compound	symmetry	experimental value	method	formation energy [eV atom⁻¹]
InBr3	C2/m	formation enthalpy -406.3 kJ/mol (298 K)	SCAN	-0.97
SrNa2GeS4	R3c	-	PBEsol	-1.20
Ga2BaGe2O8	P21/c	-	PBE	-2.01
CaGeO3 perovskite	Pnma	CaGeO3 (triclinic, P-1): formation enthalpy -1285.3 kJ/mol, or -2.6642 eV/atom (298 K)	r²SCANh	-2.48